Calculated properties

Formula & Symmetry & Method & Result \\
\hline
rhombohedral NaVSe$_{2}$ & #166 & DFT-r2SCAN & D(E$_{F}$) 0.15 per eV per atom \\
tetragonal Ta$_{4}$Ir$_{5}$Sb$_{5}$ & #82 & r²SCAN shifted to the HSE06 gap & refractive index extrapolated to infinite wavelength 3.83; optical dielectric constant 14.7; real part of the complex refractive index at 589 nm 4.66; birefringence Δn at long wavelengths 0.017; refractive-index anisotropy at 589 nm 0.014; energy at which direct absorption first reaches 1 per micrometre 2.17 eV \\
hexagonal Y$_{6}$In$_{2}$Ga & #189 & DFT-r2SCAN & D(E$_{F}$) 0.59 per eV per atom \\
hexagonal Hf$_{4}$AlSnC$_{2}$ & #187 & DFT-r2SCAN & N(E$_{F}$) with SOC 0.31 per eV per atom \\